| formula | space group | functional | remark | net magnetization [Bohr magnetons per atom] |
|---|---|---|---|---|
| potassium cobalt chromium fluoride (KCoCrF$_6$) | F$\bar{4}$3m, cubic | r²SCAN+U | - | 0.7 |
| potassium barium osmium oxide (K$_2$BaOsO$_6$) | P2$_1$/c, monoclinic | DFT (PBE) | - | 0.0 |
| HfFe$_6$Ga$_6$ intermetallic | C2/m, monoclinic | r2SCAN meta-GGA | - | 1.0 |
| FeO(OH) | Imm2, orthorhombic | r2SCAN meta-GGA | - | 0.0 |
| iron chromium oxide (Fe$_2$CrO$_6$) | C2, monoclinic | r²SCAN+U | - | 0.0 |
| RbNaZrF6 | C2/m | r²SCAN0 | - | 0.0 |
| thallium copper palladium chloride (Tl$_2$CuPdCl$_6$) | P2$_1$/m, monoclinic | r²SCAN+rVV10 | the magnetic order is undecided | 0.1 |
| rubidium thallium bromide (RbTlBr$_3$) | C2/m, monoclinic | r²SCAN+rVV10 | - | 0.0 |